Crystal	System	Theory	Remark	Ea from the adsorbed state [eV]	ΔETS with reactants at infinite separation as reference [eV]	Reverse barrier from the adsorbed products [eV]
α-cristobalite SiO2(101) with 4.9 single silanols per nm²	reaction O-SiMe3* + H2O2 → O-SiMe2(OMe)* + H2O (oxidant's insertion; following O-H* + SiMe3(NMe2) → O-SiMe3* + HNMe2; the grafted Si is bonded to one O of the surface), 1.63 nm² cell	RPBE//r2SCAN+rVV10	not checked against measurements	1.48	1.18	4.68